Calculated properties

compound, space group, method, V/N [Å³ per atom]
Y₂SbTe, #74, MACE-MPA-0 (machine-learned potential), 29.7